Calculated properties

β-silicon nitride in No. 176, H-O pair (Hᵢ–Oᵢ), net spin moment: 1 μB for charge -2, 0 μB for charge -3, metastable defect configuration for charge -3 by DD-r²SCAN (remark: one charge is never the lowest (negative U); the pair isn't bound at some charges; such values missed their lab check) -> vertical electron photoionization energy of the defect in charge state -3 2.66 eV, E_em^vert (h⁺ capture, initial q = -3) 4.29 eV
a free-standing (101) film of 8 cation layers cut from polar orthorhombic (Pca21) HfO2, polar axis c, with 3 H2O taken up on each face per 36 Å² cell by r²SCAN+rVV10 (remark: not checked against measurements) -> bulk energy of the parent phase with respect to monoclinic P21/c bulk 44.8 meV per cation
polar orthorhombic ZrO₂ (space group Pca2_1) with 12.5% of the cations replaced by Sc and 12.5% by Nb, fully relaxed, single Zr₂₄Sc₄Nb₄O₆₄ SQS by r²SCAN+rVV10 (remark: not checked against measurements) -> ε_∞ (mean) 5.21
wurtzite AlN with Ca on 16.7% of the cation sites and Hf on 16.7% of the cation sites, (0001) film at 0% biaxial strain, one quasi-random Al32Ca8Hf8N48 cell by r²SCAN+rVV10 (remark: not checked against measurements) -> c-axis longitudinal speed of sound under open-circuit conditions 7.31 km s⁻¹